When a surface O atom (bonded to H and Hf, and to C of the adsorbate; donating an H bond to O; 0.3 Å below the adsorbate-free surface's top heavy atom) beside intact adsorbed acetone on HfO2 (amorphous, 6.7 surface OH per nm²) (areal coverage of 0.84 per square nanometer) is calculated with r2SCAN on r2SCAN+rVV10 geometries (remark: one small patch, and a learned potential made the glass; a bond of the surface opens), the Bader charge of O (ground state) is -1.20 e and the Bader charge of O (with the core hole, counting its charge) is -0.80 e.